First-principles data

optB88-vdW//rev-vdW-DF2 predicts that the reaction CH4* → CH3* + H* on Mo(110) (remark: the same calculation in rev-vdW-DF2 missed its lab check) has an activation energy from the adsorbed reactant of 0.80 eV and an energy of the activated complex relative to the reactant in the gas phase of 0.65 eV.

rev-vdW-DF2 predicts that MeSO3H adsorbed on TiN(111), with a full layer of O in the places of the next N (1.08 intact molecules per nm²) (remark: not checked against measurements; an idealized termination; at best metastable, as a reacted form is lower in r2SCAN+rVV10; a bond of the surface opens) has a binding energy to the surface (negative if bound) of -0.80 eV.

LAK on r2SCAN geometries predicts that an O atom (bonded to 2 Ga and 1 Zn; 3.91 Å from the defect) at interstitial H (charge +1; as a hydroxyl; nearest metals Zn at 2.5 Å, In at 2.7 Å, Ga at 3.2 Å, Ga at 3.4 Å and Zn at 3.5 Å) in amorphous InGaZnO₄ with a low mass density of 5.24 g cm⁻³ (remark: such values missed their lab check; a learned potential made the glass) has a nuclear quadrupole coupling constant C_Q of ¹⁷O of 5.57 MHz.

PW6B95-D3(BJ)//ωB97X-D3(BJ) gives the gas-phase ligand exchange Pt(CH3)3Cp + SiH2Cl2 → Pt(CH3)2CpCl + SiH2ClCH3 (remark: not checked against measurements; part of the path wasn't followed, so the barrier may be higher) a 298 K activation enthalpy for the singlet channel measured from the separated-reactant asymptote of 158.5 kJ mol⁻¹.